DFT results

## substitutional Ti replacing one Si atom at a depth of 5.1 Å beneath the Si-terminated C49-TiSi2(021) surface, axes a < c < b
BEEF-vdW on rescaled rev-vdW-DF2 geometries results
remark: the same calculation in rev-vdW-DF2 missed its lab check on pure metals; the real surface would probably be partly covered by its own adatoms
substitution energy (Ti taken from solid Ti, Si returned to solid Si): 1.22 eV

## N-terminated ε-TaN(10-11) with one Ta atom 0.6 Å below the surface replaced by In, off-site relaxation of In
RPBE on rescaled rev-vdW-DF2 geometries results
remark: the same calculation in rev-vdW-DF2 missed its lab check on pure metals
substitution energy (In taken from gaseous InH3 minus 3/2 H2, Ta returned to solid Ta): -0.61 eV

## Hf_Si in TiSi(210) (top surface layer, Si/Ti-terminated), a > c > b
RPBE on rescaled rev-vdW-DF2 geometries results
remark: the same calculation in rev-vdW-DF2 missed its lab check on pure metals
substitution energy (Hf taken from solid Hf, Si returned to solid Si): 2.66 eV
segregation energy (from the like site 5.0 Å deep, negative if this site is favored): -0.78 eV